First-principles data

GGA-PBEsol run on CeCu₂Si₂(100) surface (space group I4/mmm, tetragonal), 4.0 Å slab finished: surface energy = 1.8 J/m2
HSEsol run on Ti3AsSe3 (space group P63/m) finished: computed band gap = 0.0 eV
HSE06+D3(BJ) run on Hf₃Zr₂S₂Se₈ (space group Cm, monoclinic), sheet, 2-layer (remark: doubtful) finished: electron effective mass = 0.43 m_e
GGA-PBEsol run on NbNiSi(001) surface (space group Pnma, orthorhombic), 14.0 Å slab finished: density of states within about 0.2 eV of the Fermi level = 0.789 states/eV per atom